hydroxylated monoclinic HfO2(-111), with 2.3 terminal OH and 2.3 bridging OH per nm², reaction O-H* + SiH2Me2 → O-SiHMe2* + H2 (first ligand exchange), lateral cell size 1.31 nm²; r²SCAN+rVV10 (remark: other bonds change too; charges from the smooth valence density); Bader charge QB (reacting Si, TS) 2.82 e
hydroxylated α-cristobalite SiO2(101) (4.9 OH/nm², single silanols), etch step (*O)3SiF + HF(g) → (*O)2SiF2 + *OH (HF breaking the Si-O back bond; biaxially strained by +2%), 1.70 nm² slab model; r²SCAN+rVV10 (remark: charges from the smooth valence density); net atomic charge of the reacting Si in the TS from Bader analysis 3.27 e; net atomic charge of the reacting O in the TS from Bader analysis -1.55 e; net atomic charge of the reacting F in the TS from Bader analysis -0.79 e; net atomic charge of the reacting H in the TS from Bader analysis 0.70 e
β-Si3N4(0001) with a mixed termination of 6.0 NH and 6.0 F per nm², etch step (*N)2SiF2 + COF2(g) → (*N)SiF3 + *N(COF) (COF2 breaking the Si-N back bond; once the site has reacted with 1 HF; the site also has a dative bond to *NH2), 1.50 nm² slab model; r²SCAN+rVV10 (remark: charges from the smooth valence density); net atomic charge of the reacting Si in the TS from Bader analysis 3.19 e; net atomic charge of the reacting N in the TS from Bader analysis -1.96 e; net atomic charge of the reacting C in the TS from Bader analysis 2.11 e; net atomic charge of the reacting F in the TS from Bader analysis -0.64 e